Crystal	System	Method	Remark	Result
a-SiCN:H with 39 at.% H (modeled as Si36N22C28H54)	one CH4 molecule, at one cell's lowest site, centred 2.66 Å from the nearest atom of the undisturbed glass, closest contact H to H 2.36 Å, at rest	r2SCAN+rVV10	the glass is a bond-switching model	harmonic wavenumber of the guest with the glass held still (13th highest mode) 120 cm-1; harmonic wavenumber of the guest with the glass held still (14th highest mode) 90 cm-1; harmonic wavenumber of the guest with the glass held still (15th highest mode) 70 cm-1
hydrogenated amorphous silicon (a-Si:H) containing 10% hydrogen (H12Si108 supercell)	one CH4 molecule, at one cell's bottleneck, in a ring of 16 Si atoms, centred 1.46 Å from the nearest atom of the undisturbed glass, closest contact H to H 1.82 Å, at the transition state	r2SCAN+rVV10	a learned potential made the glass	harmonic wavenumber of the guest with the glass held still (7th highest mode) 1330 cm-1; harmonic wavenumber of the guest with the glass held still (8th highest mode) 1310 cm-1; harmonic wavenumber of the guest with the glass held still (9th highest mode) 1300 cm-1; harmonic wavenumber of the guest with the glass held still (10th highest mode) 600 cm-1; harmonic wavenumber of the guest with the glass held still (11th highest mode) 430 cm-1; harmonic wavenumber of the guest with the glass held still (12th highest mode) 360 cm-1
organosilicate glass (SiCOH) with CH2 as a quarter of its bridges (modelled as Si32C16O48H32)	one CH4 molecule, at one cell's bottleneck, in a ring of 11 Si, 5 C and 6 O atoms, centred 1.43 Å from the nearest atom of the undisturbed glass, closest contact H to H 1.79 Å, at the transition state	r2SCAN+rVV10	the glass is a bond-switching model	harmonic wavenumber of the guest with the glass held still (highest mode) 3210 cm-1; harmonic wavenumber of the guest with the glass held still (2nd highest mode) 3180 cm-1; harmonic wavenumber of the guest with the glass held still (3rd highest mode) 3150 cm-1; harmonic wavenumber of the guest with the glass held still (4th highest mode) 3040 cm-1; harmonic wavenumber of the guest with the glass held still (5th highest mode) 1580 cm-1; harmonic wavenumber of the guest with the glass held still (6th highest mode) 1560 cm-1
AlN (amorphous)	one Ar atom, at one cell's bottleneck, in a ring of 5 Al and 5 N atoms, centred 1.34 Å from the nearest atom of the undisturbed glass, closest contact Ar to Al 2.21 Å, at the transition state	r2SCAN+rVV10	a learned potential made the glass; bonds of the glass change; a lower path may be missing	harmonic wavenumber of the guest with the glass held still (highest mode) 400 cm-1; harmonic wavenumber of the guest with the glass held still (2nd highest mode) 220 cm-1
a-SiCN:H with 21 at.% H (modeled as Si46N32C26H28)	one Ne atom, at one cell's bottleneck, in a ring of 6 Si, 3 C and 3 N atoms, centred 0.69 Å from the nearest atom of the undisturbed glass, closest contact Ne to H 2.15 Å, at the transition state	r2SCAN+rVV10	the glass is a bond-switching model; bonds of the glass change	harmonic wavenumber of the guest with the glass held still (highest mode) 370 cm-1; harmonic wavenumber of the guest with the glass held still (2nd highest mode) 210 cm-1
SiO2 (amorphous)	one Kr atom, at one cell's bottleneck, in a ring of 9 Si and 9 O atoms, centred 2.58 Å from the nearest atom of the undisturbed glass, closest contact Kr to O 2.84 Å, at the transition state	r2SCAN+rVV10	a learned potential made the glass	harmonic wavenumber of the guest with the glass held still (highest mode) 140 cm-1; harmonic wavenumber of the guest with the glass held still (2nd highest mode) 60 cm-1
non-crystalline silicon oxycarbide containing 9 atom % C but no H (simulation cell Si42C10O64)	one CH4 molecule, at one cell's bottleneck, in a ring of 9 Si and 9 O atoms, centred 2.44 Å from the nearest atom of the undisturbed glass, closest contact H to O 2.21 Å, at the transition state	r2SCAN+rVV10	the glass is a bond-switching model	harmonic wavenumber of the guest with the glass held still (13th highest mode) 260 cm-1; harmonic wavenumber of the guest with the glass held still (14th highest mode) 220 cm-1
Ga2O3 (amorphous)	one H2O molecule, at one cell's bottleneck, centred 1.86 Å from the nearest atom of the undisturbed glass, closest contact H to O 1.37 Å, at the transition state	r2SCAN+rVV10	a learned potential made the glass; for the intact gas, which may also react with the glass; the gas reacts beyond the saddle; one of the path's saddles is unconfirmed, so the barrier may be too low	harmonic wavenumber of the guest with the glass held still (7th highest mode) 610 cm-1; harmonic wavenumber of the guest with the glass held still (8th highest mode) 470 cm-1
Si4O5N2 (amorphous)	one NH3 molecule, at one cell's bottleneck, in a ring of 6 Si, 1 N and 5 O atoms, centred 1.67 Å from the nearest atom of the undisturbed glass, closest contact H to O 1.78 Å, at the transition state	r2SCAN+rVV10	a learned potential made the glass	harmonic wavenumber of the guest with the glass held still (highest mode) 3600 cm-1; harmonic wavenumber of the guest with the glass held still (2nd highest mode) 3530 cm-1; harmonic wavenumber of the guest with the glass held still (3rd highest mode) 3440 cm-1; harmonic wavenumber of the guest with the glass held still (4th highest mode) 1630 cm-1; harmonic wavenumber of the guest with the glass held still (5th highest mode) 1610 cm-1; harmonic wavenumber of the guest with the glass held still (6th highest mode) 1320 cm-1
ZrO2 (amorphous)	one H2 molecule, at one cell's lowest site, centred 2.21 Å from the nearest atom of the undisturbed glass, closest contact H to O 2.28 Å, at rest	r2SCAN+rVV10	a learned potential made the glass; bonds of the glass change; for the intact gas, which may also react with the glass	harmonic wavenumber of the guest with the glass held still (highest mode) 4300 cm-1; harmonic wavenumber of the guest with the glass held still (2nd highest mode) 680 cm-1; harmonic wavenumber of the guest with the glass held still (3rd highest mode) 660 cm-1; harmonic wavenumber of the guest with the glass held still (4th highest mode) 520 cm-1; harmonic wavenumber of the guest with the glass held still (5th highest mode) 470 cm-1; harmonic wavenumber of the guest with the glass held still (6th highest mode) 300 cm-1
non-crystalline SiOCN with 11 atom % H (represented by Si40O40N18C10H14)	one NO molecule, at one cell's bottleneck, in a ring of 9 Si, 2 C, 4 N and 3 O atoms, centred 1.96 Å from the nearest atom of the undisturbed glass, closest contact N to H 2.33 Å, at the transition state	r2SCAN+rVV10	the glass is a bond-switching model; the search can miss sites where the gas takes an electron or reacts	harmonic wavenumber of the guest with the glass held still (highest mode) 1920 cm-1; harmonic wavenumber of the guest with the glass held still (2nd highest mode) 280 cm-1; harmonic wavenumber of the guest with the glass held still (3rd highest mode) 240 cm-1; harmonic wavenumber of the guest with the glass held still (4th highest mode) 220 cm-1; harmonic wavenumber of the guest with the glass held still (5th highest mode) 130 cm-1
a-SiN:H with 20 at.% H (Si44N62H26 model)	one NH3 molecule, at one cell's bottleneck, in a ring of 9 Si and 9 N atoms, centred 1.7 Å from the nearest atom of the undisturbed glass, closest contact N to H 1.66 Å, at the transition state	r2SCAN+rVV10	the glass is a bond-switching model; for the intact gas, which may also react with the glass	harmonic wavenumber of the guest with the glass held still (7th highest mode) 630 cm-1; harmonic wavenumber of the guest with the glass held still (8th highest mode) 420 cm-1; harmonic wavenumber of the guest with the glass held still (9th highest mode) 400 cm-1; harmonic wavenumber of the guest with the glass held still (10th highest mode) 360 cm-1; harmonic wavenumber of the guest with the glass held still (11th highest mode) 280 cm-1
Si30C10O55H30 model of organosilicate glass (SiCOH) with a methyl-to-silicon ratio of 1:3	one CH4 molecule, at one cell's lowest site, centred 2.52 Å from the nearest atom of the undisturbed glass, closest contact H to H 2.38 Å, at rest	r2SCAN+rVV10	the glass is a bond-switching model	harmonic wavenumber of the guest with the glass held still (highest mode) 3140 cm-1; harmonic wavenumber of the guest with the glass held still (2nd highest mode) 3130 cm-1; harmonic wavenumber of the guest with the glass held still (3rd highest mode) 3120 cm-1; harmonic wavenumber of the guest with the glass held still (4th highest mode) 3010 cm-1; harmonic wavenumber of the guest with the glass held still (5th highest mode) 1540 cm-1; harmonic wavenumber of the guest with the glass held still (6th highest mode) 1540 cm-1
organosilicate glass (SiCOH) with one methyl group to each Si (modelled as Si22C22O33H66)	one triplet O2 molecule, at one cell's lowest site, centred 2.47 Å from the nearest atom of the undisturbed glass, closest contact O to H 2.75 Å, at rest	r2SCAN+rVV10	the glass is a bond-switching model; the search can miss sites where the gas takes an electron or reacts	harmonic wavenumber of the guest with the glass held still (highest mode) 1630 cm-1; harmonic wavenumber of the guest with the glass held still (2nd highest mode) 90 cm-1; harmonic wavenumber of the guest with the glass held still (3rd highest mode) 80 cm-1; harmonic wavenumber of the guest with the glass held still (4th highest mode) 60 cm-1; harmonic wavenumber of the guest with the glass held still (5th highest mode) 50 cm-1; harmonic wavenumber of the guest with the glass held still (6th highest mode) 40 cm-1
amorphous Ta2O5	one H2O molecule, at one cell's bottleneck, centred 1.58 Å from the nearest atom of the undisturbed glass, closest contact H to O 1.45 Å, at the transition state	r2SCAN+rVV10	a learned potential made the glass; bonds of the glass change; for the intact gas, which may also react with the glass; the gas reacts beyond the saddle; one of the path's saddles is unconfirmed, so the barrier may be too low; a lower path may be missing	harmonic wavenumber of the guest with the glass held still (7th highest mode) 510 cm-1; harmonic wavenumber of the guest with the glass held still (8th highest mode) 380 cm-1
phosphosilicate glass (P/Si molar ratio 0.125, simulated as Si32P4O74)	one CO2 molecule, at one cell's bottleneck, in a ring of 10 Si and 10 O atoms, centred 2.09 Å from the nearest atom of the undisturbed glass, closest contact C to O 2.52 Å, at the transition state	r2SCAN+rVV10	the glass is a bond-switching model	harmonic wavenumber of the guest with the glass held still (highest mode) 2430 cm-1; harmonic wavenumber of the guest with the glass held still (2nd highest mode) 1360 cm-1; harmonic wavenumber of the guest with the glass held still (3rd highest mode) 640 cm-1; harmonic wavenumber of the guest with the glass held still (4th highest mode) 600 cm-1; harmonic wavenumber of the guest with the glass held still (5th highest mode) 270 cm-1; harmonic wavenumber of the guest with the glass held still (6th highest mode) 210 cm-1
Si2N2O (amorphous)	one N2 molecule, at one cell's bottleneck, in a ring of 6 Si, 5 N and 1 O atoms, centred 1.83 Å from the nearest atom of the undisturbed glass, closest contact N to N 2.33 Å, at the transition state	r2SCAN+rVV10	a learned potential made the glass; for the intact gas, which may also react with the glass	harmonic wavenumber of the guest with the glass held still (highest mode) 2410 cm-1; harmonic wavenumber of the guest with the glass held still (2nd highest mode) 430 cm-1; harmonic wavenumber of the guest with the glass held still (3rd highest mode) 310 cm-1; harmonic wavenumber of the guest with the glass held still (4th highest mode) 280 cm-1; harmonic wavenumber of the guest with the glass held still (5th highest mode) 230 cm-1
Si27C18O45H54 model of porous organosilicate glass (SiCOH) with two methyls for every three silicon atoms	one CO molecule, at one cell's lowest site, centred 3.28 Å from the nearest atom of the undisturbed glass, closest contact C to H 3.03 Å, at rest	r2SCAN+rVV10	the glass is a bond-switching model	harmonic wavenumber of the guest with the glass held still (highest mode) 2190 cm-1; harmonic wavenumber of the guest with the glass held still (2nd highest mode) 100 cm-1; harmonic wavenumber of the guest with the glass held still (3rd highest mode) 80 cm-1; harmonic wavenumber of the guest with the glass held still (4th highest mode) 60 cm-1; harmonic wavenumber of the guest with the glass held still (5th highest mode) 40 cm-1
amorphous HfAl2O5	one H2O molecule, at one cell's lowest site, centred 2.26 Å from the nearest atom of the undisturbed glass, closest contact H to O 1.36 Å, at rest	r2SCAN+rVV10	a learned potential made the glass; for the intact gas, which may also react with the glass	harmonic wavenumber of the guest with the glass held still (highest mode) 3280 cm-1; harmonic wavenumber of the guest with the glass held still (2nd highest mode) 1720 cm-1; harmonic wavenumber of the guest with the glass held still (3rd highest mode) 1270 cm-1; harmonic wavenumber of the guest with the glass held still (4th highest mode) 1230 cm-1; harmonic wavenumber of the guest with the glass held still (5th highest mode) 1080 cm-1; harmonic wavenumber of the guest with the glass held still (6th highest mode) 850 cm-1
fluorinated silicate glass (SiOF) containing 7 at.% F (Si36F8O68 cell)	one HCl molecule, at one cell's bottleneck, in a ring of 8 Si and 8 O atoms, centred 2.35 Å from the nearest atom of the undisturbed glass, closest contact H to O 1.61 Å, at the transition state	r2SCAN+rVV10	the glass is a bond-switching model	harmonic wavenumber of the guest with the glass held still (highest mode) 2570 cm-1; harmonic wavenumber of the guest with the glass held still (2nd highest mode) 640 cm-1; harmonic wavenumber of the guest with the glass held still (3rd highest mode) 410 cm-1; harmonic wavenumber of the guest with the glass held still (4th highest mode) 240 cm-1; harmonic wavenumber of the guest with the glass held still (5th highest mode) 120 cm-1
Al3O3N (amorphous)	one Ar atom, at one cell's lowest site, centred 1.54 Å from the nearest atom of the undisturbed glass, closest contact Ar to O 2.74 Å, at rest	r2SCAN+rVV10	a learned potential made the glass; bonds of the glass change	harmonic wavenumber of the guest with the glass held still (highest mode) 210 cm-1; harmonic wavenumber of the guest with the glass held still (2nd highest mode) 190 cm-1; harmonic wavenumber of the guest with the glass held still (3rd highest mode) 170 cm-1
hydrogenated a-C containing 36 atom % H (C96H54 supercell)	one H2 molecule, at one cell's bottleneck, in a ring of 26 C atoms, centred 1.43 Å from the nearest atom of the undisturbed glass, closest contact H to H 1.68 Å, at the transition state	r2SCAN+rVV10	the glass is a bond-switching model	harmonic wavenumber of the guest with the glass held still (highest mode) 4380 cm-1; harmonic wavenumber of the guest with the glass held still (2nd highest mode) 900 cm-1; harmonic wavenumber of the guest with the glass held still (3rd highest mode) 610 cm-1; harmonic wavenumber of the guest with the glass held still (4th highest mode) 570 cm-1; harmonic wavenumber of the guest with the glass held still (5th highest mode) 210 cm-1
amorphous hydrogenated silicon carbide (a-SiC:H) containing 42 at.% hydrogen (Si40C44H60 model)	one CH4 molecule, at one cell's lowest site, centred 2.24 Å from the nearest atom of the undisturbed glass, closest contact H to H 2.03 Å, at rest	r2SCAN+rVV10	the glass is a bond-switching model	harmonic wavenumber of the guest with the glass held still (7th highest mode) 1330 cm-1; harmonic wavenumber of the guest with the glass held still (8th highest mode) 1310 cm-1; harmonic wavenumber of the guest with the glass held still (9th highest mode) 1300 cm-1; harmonic wavenumber of the guest with the glass held still (10th highest mode) 410 cm-1; harmonic wavenumber of the guest with the glass held still (11th highest mode) 280 cm-1; harmonic wavenumber of the guest with the glass held still (12th highest mode) 260 cm-1
BPSG oxide with atomic ratios B/Si = 3/14 and P/Si = 2/14 (simulation cell Si28B6P4O75)	one triplet O2 molecule, at one cell's bottleneck, in a ring of 5 Si, 1 B, 1 P and 7 O atoms, centred 1.99 Å from the nearest atom of the undisturbed glass, closest contact O to O 2.50 Å, at the transition state	r2SCAN+rVV10	the glass is a bond-switching model; the search can miss sites where the gas takes an electron or reacts	harmonic wavenumber of the guest with the glass held still (highest mode) 1620 cm-1; harmonic wavenumber of the guest with the glass held still (2nd highest mode) 250 cm-1; harmonic wavenumber of the guest with the glass held still (3rd highest mode) 240 cm-1; harmonic wavenumber of the guest with the glass held still (4th highest mode) 190 cm-1; harmonic wavenumber of the guest with the glass held still (5th highest mode) 110 cm-1